First-principles data

At the DFT-PBE level, ordered Cd0.25Zn0.75O [Amm2, orthorhombic] (-0.5% biaxial strain parallel to (001)) shows a total energy per atom referenced to zero strain of 0.194 meV atom⁻¹ and an average in-plane normal stress (+ tensile, − compressive) of -0.413 GPa.
According to DFT-PBEsol, SnSi3CGe3 [Cm, monoclinic] (+3% biaxial strain parallel to (001)) has a total energy per atom referenced to zero strain of 18.23 meV atom⁻¹ and an average in-plane normal stress (+ tensile, − compressive) of 4.791 GPa.
According to SevenNet-l3i5 (machine-learned potential), HfTi3O8 [C222] (+2.25% uniaxial strain along [100], other dimensions held) has a total energy per atom referenced to zero strain of 5.131 meV atom⁻¹ and a longitudinal stress in uniaxial tension (+) or compression (−) of 5.829 GPa.
At the EAM (force field) level, ordered W0.125Mo0.875 [P2/m, monoclinic] (+1.2% biaxial strain parallel to (100)) shows a total energy per atom referenced to zero strain of 6.324 meV atom⁻¹ and an average in-plane normal stress (+ tensile, − compressive) of 5.333 GPa.
According to rigid-ion Morse (force field), magnesium chromite (MgCr2O4) [I4_1/amd, tetragonal] (ε_biax = +3% in the (001) plane, all other strains zero) (remark: doubtful) has a total energy per atom referenced to zero strain of 21.95 meV atom⁻¹ and an average in-plane normal stress (+ tensile, − compressive) of 10.38 GPa.
At the revPBE+D3(BJ) level, zinc telluride (ZnTe) [F-43m, cubic] (ε_biax = +2.4% in the (001) plane, all other strains zero) shows a total energy per atom referenced to zero strain of 9.583 meV atom⁻¹ and an average in-plane normal stress (+ tensile, − compressive) of 2.442 GPa.
According to DFT-PBEsol, Cd2ZnS2Se [Imm2, orthorhombic] (-1.6% biaxial strain parallel to (010)) has a total energy per atom referenced to zero strain of 3.976 meV atom⁻¹ and an average in-plane normal stress (+ tensile, − compressive) of -1.578 GPa.
According to DFT (LDA), h-boron nitride (-2% biaxial strain parallel to (0001)) has a total energy per atom referenced to zero strain of 26.60 meV atom⁻¹ and an average in-plane normal stress (+ tensile, − compressive) of -26.09 GPa.
At the rev-vdW-DF2 level, an atomically thin sheet of GeSb2S4 (biaxially strained in plane by +0.5%) shows a total energy per atom referenced to zero strain of 0.292 meV atom⁻¹ and an avg. in-plane σ_2D (tension > 0) of 0.618 N/m.
According to PET-OMat-S (machine-learned potential), LaBi2 [Cmce, orthorhombic] (+2% biaxial strain parallel to (010)) has a total energy per atom referenced to zero strain of 8.179 meV atom⁻¹ and an average in-plane normal stress (+ tensile, − compressive) of 1.812 GPa.
According to PET-OMat-S (machine-learned potential), ordered Mg0.4Zn0.6O [R3m, rhombohedral] (ε_biax = -2.4% in the (0001) plane, all other strains zero) has a total energy per atom referenced to zero strain of 13.61 meV atom⁻¹ and an average in-plane normal stress (+ tensile, − compressive) of -7.712 GPa.
According to SevenNet-l3i5 (machine-learned potential), SnGeS3Se [P1] (-1.5% biaxial strain in the (001) plane) has a total energy per atom referenced to zero strain of 0.506 meV atom⁻¹ and an average in-plane normal stress (+ tensile, − compressive) of -0.188 GPa.
At the SevenNet-l3i5 (machine-learned potential) level, Zr3N2 [R-3c] (-1% biaxial strain in the (10-10) plane) shows a total energy per atom referenced to zero strain of 2.667 meV atom⁻¹ and an average in-plane normal stress (+ tensile, − compressive) of -2.924 GPa.
According to rev-vdW-DF2, alpha-AuO2F6 (-2% axial strain in the [100] direction) has a total energy per atom referenced to zero strain of 0.585 meV atom⁻¹ and a longitudinal stress in uniaxial tension (+) or compression (−) of -0.492 GPa.
At the PET-OMat-S (machine-learned potential) level, Ir7Ni [C2/m, monoclinic] (ε_biax = +2.4% in the (100) plane, all other strains zero) shows a total energy per atom referenced to zero strain of 35.61 meV atom⁻¹ and an average in-plane normal stress (+ tensile, − compressive) of 15.76 GPa.
At the DFT-PBE level, In4Ga2PAs5 [C2, monoclinic] (-0.75% biaxial strain parallel to (001)) shows a total energy per atom referenced to zero strain of 0.771 meV atom⁻¹ and an average in-plane normal stress (+ tensile, − compressive) of -0.612 GPa.
At the MACE-MPA-0 (machine-learned potential) level, SnGe [R-3m] (+1.5% biaxial strain in the (0001) plane) shows a total energy per atom referenced to zero strain of 3.156 meV atom⁻¹ and an average in-plane normal stress (+ tensile, − compressive) of 1.098 GPa.
At the PBE+D3(BJ) level, MoSSe [P-6m2, hexagonal] (+3.6% biaxial strain parallel to (0001)) shows a total energy per atom referenced to zero strain of 33.92 meV atom⁻¹ and an average in-plane normal stress (+ tensile, − compressive) of 7.940 GPa.
At the PET-MAD-S 1.6 (machine-learned potential) level, CdZn6Se3Te4 [R3m, rhombohedral] (+1% biaxial strain parallel to (0001)) shows a total energy per atom referenced to zero strain of 1.653 meV atom⁻¹ and an average in-plane normal stress (+ tensile, − compressive) of 0.973 GPa.
According to PET-OMat-S (machine-learned potential), Pt3PdGeSi3 [Pm, monoclinic] (+1.5% biaxial strain parallel to (100)) has a total energy per atom referenced to zero strain of 3.482 meV atom⁻¹ and an average in-plane normal stress (+ tensile, − compressive) of 2.368 GPa.
At the DFT-PBE level, aluminum vanadate (AlVO4) [I-4m2, tetragonal] (+0.5% biaxial strain parallel to (100)) shows a total energy per atom referenced to zero strain of 0.396 meV atom⁻¹ and an average in-plane normal stress (+ tensile, − compressive) of 1.573 GPa.
At the PET-OMat-S (machine-learned potential) level, NaVO2 [C2/m, monoclinic] (+1.6% biaxial strain parallel to (100)) shows a total energy per atom referenced to zero strain of 2.896 meV atom⁻¹ and an average in-plane normal stress (+ tensile, − compressive) of 2.686 GPa.
At the DFT-PBEsol level, Si2GeN4 [P1] (+1% uniaxial strain along [010]) shows a total energy per atom referenced to zero strain of 0.986 meV atom⁻¹ and a longitudinal stress in uniaxial tension (+) or compression (−) of 2.848 GPa.
According to DFT-PBEsol, PbGe2Se3 [P-3m1, trigonal] (+1.6% biaxial strain parallel to (0001)) has a total energy per atom referenced to zero strain of 3.372 meV atom⁻¹ and an average in-plane normal stress (+ tensile, − compressive) of 1.462 GPa.